First-principles data

compound	space group	system	functional	remark	result
α-AlF3(01-12) decorated with a single added AlF3 unit	-	reaction Al(THF)2* + 3 F* → AlF3(THF)2(g) at the added Al atom (originally bonded to 5 F), 1.92 nm² cell	ωB97M-V//r²SCAN+rVV10	not checked against measurements; a state may be metastable	energy cost of releasing the etch product from the surface into the gas phase 3.59 eV
reaction Al(CH3)(Cp)* → Al(CH3)* + (Cp)* on Al/Ir-terminated IrAl(110)	-	-	harmonic transition-state theory on RPBE//rev-vdW-DF2	an adsorbate's ring lies on the surface, and has nearly left its metal	200 °C forward rate constant, log10(k/s⁻¹) 9.8; 300 °C forward rate constant, log10(k/s⁻¹) 10.4; 400 °C forward rate constant, log10(k/s⁻¹) 10.9
(101) face of α-cristobalite (SiO2) bearing 4.9 single silanols (≡Si–OH) per square nanometre	-	reaction O-H* + Ti(OtBu)4 → O-Ti(OtBu)3* + tBuOH (first ligand exchange), 1.63 nm² cell	r²SCAN+rVV10	-	energy of the slab's highest occupied state with respect to vacuum prior to reaction -8.31 eV; slab LUMO energy relative to vacuum before the reaction step -1.60 eV; Δμz per cell at the TS relative to the surface before reaction (z along the outward normal) 1.00 e Å
initially bare Cu2O(111), after adsorbing 14.5 HCl per nm²	-	removal of one surface atom as CuCl(g), 1.24 nm² cell	r²SCAN+rVV10	not checked against measurements; a rebuilt layer, which a real surface needn't reach; an upper bound	energy required for removal at the least strongly held site found, any ligands being taken from the surface 2.72 eV
Cl-terminated (-111) surface of monoclinic HfO2 with 9.2 Cl atoms per nm²	-	reaction Hf(OiPr)2* + 2 Cl* → Hf vacancy + HfCl2(OiPr)2(g) at a top Hf atom (originally bonded to 4 O and 3 Cl), 1.31 nm² cell	r²SCAN+rVV10	not checked against measurements; includes the strain of a crowded layer; may include a rearrangement of the surface	energy cost of releasing the etch product from the surface into the gas phase 2.14 eV
a-Ga-Zn-O (cation ratio Ga:Zn = 1:1)	-	Zn atom (bonded to 4 O; 3.02 Å from the defect) at an O vacancy (charge 0; the missing O was bonded to 3 Ga; nearest metals Ga at 1.6 Å, Ga at 1.7 Å, Ga at 2.4 Å, Zn at 3.0 Å and Zn at 3.4 Å)	r2SCAN	not checked against measurements; a learned potential made the glass; with the core hole its sign may differ	initial-state ΔBE(Zn 1s) vs. the Zn mean in the defect-free film 0.02 eV; initial-state Zn 1s core-level binding energy shift relative to the same atom in the defect-free structure 0.13 eV
MgO	Fm-3m	B on Mg's site next to B on Mg's site, charge -1, spin 1/2, about C2v symmetry, nucleus: O with 5 Mg at 1.91 to 2.06 Å, 2.54 Å from the atom with the most spin, mean of 2 alike	HSE06	-	integrated p spin density inside the atomic PAW sphere 0.056 electrons
bare rutile GeO2(110)	-	ordered monolayer of the phosphonic acid C12H27O3P (R-PO(OH)2 → RPO3H* + H*, R = dodecyl, H* on a surface anion), 3.74 molecules per nm², 2 per cell	optB88-vdW on rev-vdW-DF2 geometries	this kind of calculation missed its lab check; sensitive to the slab's thickness; such changes were mostly too negative	coating-induced vacuum level shift without band bending -2.05 eV
TiN(111)/o-Hf0.5Zr0.5O2/TiN(111) capacitor with 5.6 excess O atoms/nm²	-	Ti atom (bonded to 3 N at 2.08 to 2.09 Å and 2 O at 2.17 to 2.28 Å; 3.3 Å from the defect's centre; in the electrode's outer plane that the polarization points towards) at H on O's site (1.9 Å into the orthorhombic Hf0.5Zr0.5O2 from the electrode's outer plane that the polarization points towards) in a stack	r²SCAN ΔSCF	atoms' shifts narrowly missed their lab check; one small model of the interface; the oxide has a head-to-head domain wall	Ti 2p core-level shift relative to the same atom in the defect-free structure -0.16 eV
amorphous MgAl2O4	-	one Kr atom, at one cell's lowest site, centred 2.12 Å from the nearest atom of the undisturbed glass, closest contact Kr to O 2.61 Å	rev-vdW-DF2 on r²SCAN+rVV10 geometries	not checked against measurements; a learned potential made the glass; bonds of the glass change	incorporation energy E_inc (free-gas reference, negative means bound) 2.29 eV
HfZrO4	Pc, monoclinic	magnesium dopant on a hafnium site next to a titanium dopant on a hafnium site (Mg_{Hf}–Ti_{Hf}), polar orthorhombic phase, Hf and Zr in alternate (001) planes, charge -1, spin 1/2, about C1 symmetry, nucleus: Mg with 6 O at 2.08 to 2.34 Å, part of the defect, 2.1 Å from the atom with the most spin	HSE06	this charge is never the stable one; the isotropic part lacks core polarization	isotropic hyperfine constant a(²⁵Mg) 2.85 MHz; anisotropic ²⁵Mg hyperfine coupling constant b (A∥ = a + 2b) -0.25 MHz
substitutional N at the O site in a-InGaZnO with In:Ga:Zn = 2:2:1	-	mean over 3 sites with 1 In + 2 Ga around the replaced O	HSE06	a learned potential made the glass; not checked against measurements, and a related check on crystals missed	E(+1/−1) - E_VBM 1.71 eV
single hafnium adatom at an A-type step, with its square microfacet, on Re(0001)	-	-	transition-state theory on PBEsol with r²SCAN+rVV10's prefactor	the same calculation in r2SCAN+rVV10 missed its lab check on barriers; only a scale, as the barrier is under 3 kT	hop frequency per pathway on the terrace at 250 °C 7.6e+10 s⁻¹; hop frequency per pathway on the terrace at 400 °C 1.5e+11 s⁻¹
4H-SiC	P6_3mc, hexagonal	aluminum dopant on a silicon site next to a beryllium dopant on a silicon site (Al_{Si}–Be_{Si}), 4H polytype, charge -1, spin 1, on the hexagonal site of Si and the hexagonal site of Si, about C1 symmetry	PBEsol on HSE06 geometries	the ground state is unsure	total spin population on the Al atoms 0.03 electrons; total spin population on the Be atoms 0.09 electrons; total spin population on the C atoms 1.74 electrons; total spin population on the Si atoms 0.13 electrons
the reaction CHOH* → HCO* + H* on Si/Ti-terminated C54-TiSi2(131) (axes a < b < c)	-	-	optB88-vdW//rev-vdW-DF2	the same calculation in rev-vdW-DF2 missed its lab check	activation barrier relative to the adsorbed reactant 0.56 eV
initially clean Ge(100)-p(2×2) with buckled dimers after adsorption of 3.1 I atoms per nm²	-	1.28 nm² cell	r²SCAN+rVV10	this method missed its lab check on level shifts	vacuum level offset between the modified and unmodified surfaces (modified minus unmodified), referenced to the bulk-like region of the slab 0.52 eV